First-principles data

DFT (PBE) predicts that AlGa5P6 (#8) has an average volume per atom of 20.8 Å3/atom.

DFT (PBEsol) gives CoNi2Ge6 (#139) an average volume per atom of 15.5 Å3/atom.